Simulation summary

Calculations on a Ca dopant on a Ga site complexed with a Si dopant on a Ga site (CaGa–SiGa) in β-Ga2O3 (charge +1, spin 1/2, on the Ga site with 4 O at a mean 1.84 Å and the Ga site with 6 O at a mean 2.00 Å, about C1 symmetry, nucleus: O with 3 Ga at 1.86 to 1.97 Å, 2.71 Å from the atom with the most spin) with HSE yield an isotropic ¹⁷O hyperfine coupling a of -10.9 MHz, an axial ¹⁷O hyperfine coupling b (A∥ = a + 2b) of -9.04 MHz, a quadrupole coupling eQVzz/h of ¹⁷O of 6.87 MHz, a field-gradient asymmetry η of 0.03, a net spin on the atom (in its Voronoi cell) of 0.049 electrons and a net s spin on the atom (in its PAW sphere) of 0.002 electrons.